Calculated properties

RPBE+SOC predicts that a freestanding sheet of TiSe2 has a density of states within about 0.4 eV of the Fermi level of 0.275 states/eV per atom.